First-principles data

| Formula | Symmetry | Method | Result |
|---|---|---|---|
| Fr2KAt3 | P-3m1 | r2SCAN+rVV10 shifted to the HSE06 gap | refractive index at 589 nm (across c) 1.86; refractive index at 589 nm (along c) 1.87 |
| Ac3Mg2VO9 | P-3m1 | r2SCAN shifted to the HSE06 gap | refractive index at 589 nm (across c) 2.33; refractive index at 589 nm (along c) 2.37 |
| Rb3NaTh3S8 | R-3m | r2SCAN+rVV10 shifted to the HSE06 gap | refractive index at 589 nm (across c) 2.29; refractive index at 589 nm (along c) 2.11 |
| PrHoH2Br4 | P-6m2 | r2SCAN+rVV10 shifted to the HSE06 gap | refractive index at 589 nm (across c) 2.18; refractive index at 589 nm (along c) 2.08 |
| ordered Cs0.5K0.5SnSb | P3m1 | r2SCAN+rVV10 shifted to the HSE06 gap | refractive index at 589 nm (across c) 4.38; refractive index at 589 nm (along c) 3.19 |
| BiCuSnSe3 | P21/m | r2SCAN+rVV10 shifted to the HSE06 gap | refractive index at 589 nm (nearly perpendicular to the bc plane) 5.06; refractive index at 589 nm (at 7° from c) 4.90; refractive index at 589 nm (along b) 5.96 |
| DyAg(C2O4)(SO4)·H2O | C2/m | r2SCAN+rVV10 shifted to the HSE06 gap | refractive index at 589 nm (along b) 1.66; refractive index at 589 nm (at 18° from c) 1.66; refractive index at 589 nm (at 44° from a) 1.80 |
| RbTl2TaF8 | P2/m | r2SCAN shifted to the HSE06 gap | refractive index at 589 nm (at 37° from a) 1.59; refractive index at 589 nm (at 42° from c) 1.62; refractive index at 589 nm (along b) 1.64 |